DFT results

Task: estimate the r²SCAN result for a neutral vacancy on the hydrogen sublattice in a sheet of H$_2$Cd$_2$O$_3$ (28-atom supercell).
Answer: net spin magnetic moment per cell 1 μ_B and maximum spin magnetic moment on a single atom 0.455 μ_B

Task: estimate the WC result for V$_2$Pt$_9$Ga [P4/mmm].
Answer: DOS within ~0.4 eV of E$_F$ 0.844 states/eV per atom, spin polarization P close to the Fermi level 52.18 % and maximum spin magnetic moment on a single atom 1.235 μ_B

Q: What does SevenNet-0 (machine-learned potential) give for a neutral vacancy on the zinc sublattice (site 2 of 2) in Hf$_4$CuZn$_3$ [P4/mmm] (32-atom simulation cell, with respect to the elemental phases)?
A: The formation energy is 1.63 eV.

Task: estimate the r²SCAN result for oxygen-site fluorine (next to 2 Al, 1 Mg and 1 Zn) in MgZnAl$_4$O$_8$ [R3m] (1 of 16 replaced).
Answer: lattice constant a 5.737 Å, c-axis lattice parameter 14.37 Å, average bond length at the dopant site (4 nearest neighbors) 2.076 Å and volume change per atom 2.743 %

Task: estimate the r²SCAN result for Ti$_3$Bi [C2/c].
Answer: lattice constant a 11.99 Å, cell parameter along the b axis 10.75 Å and c-axis lattice parameter 5.311 Å

Q: What does GGA-PBEsol give for the BaNi$_2$Si(11$\bar{2}$0) surface [P6$_3$/mmc] (10.0 Å thick)?
A: The surface energy per unit area is 1.16 J/m2.

Q: What does DFT-LDA give for the Ti$_4$MoIr$_5$(110) surface [P4/mmm] (8.1 Å thick)?
A: The DOS within ~0.2 eV of E$_F$ is 0.940 states/eV per atom.

Q: What does SG4 give for the LaPtGe$_2$(001) surface [Cmcm] (6.6 Å thick)?
A: The E$_{vac}$ − E$_F$ is 3.73 eV.

Task: estimate the r²SCAN+SOC result for the (100) surface of TiRh2Si [I4/mmm] (3.9 Å film) (remark: doubtful: it includes the strain energy of another functional's geometry).
Answer: surface energy per unit area 2.19 J/m2

Task: estimate the HSE result for the Au$_9$Sn(010) surface [C2/m] (4.2 Å thick).
Answer: E$_{vac}$ − E$_F$ 4.91 eV

Task: estimate the GGA-PBEsol result for the PdNiSn$_2$(10$\bar{1}$0) surface [P$\bar{3}$m1] (13.9 Å thick).
Answer: surface energy per unit area 1.17 J/m2

Task: estimate the HSE result for Ge substituting for Si in Ag2ZnSiS4 [Pc] (1 in 4).
Answer: lattice constant a 6.456 Å, cell parameter along the b axis 6.626 Å, c-axis lattice parameter 10.24 Å, average bond length at the dopant site (4 nearest neighbors) 2.224 Å and volume change per atom 0.840 %